First-principles data

We ran r2SCAN+U shifted to the HSE06 gap on TiBO3 (C2/c) and found that its refractive index at long wavelengths is 1.94, its electronic permittivity is 3.75, its refractive index at 589 nm is 1.99, its birefringence at long wavelengths is 0.077, its birefringence at 589 nm is 0.084 and its onset of direct absorption at 1 per μm is 2.88 eV.
We ran r²SCAN on GaPbAg<sub>2</sub>F<sub>8</sub> (P2/m, #10) and found that its calculated band gap is 0.50 eV.
When FrPmSe2 (R-3m) is calculated with r2SCAN+rVV10, the nearest neighbours (Pm–Se) is 2.96 Å and the nearest neighbours (Fr–Se) is 3.65 Å.
We ran r2SCAN+rVV10 on Ca3TeS2 (P-3m1) and found that its bulk modulus is 54 GPa.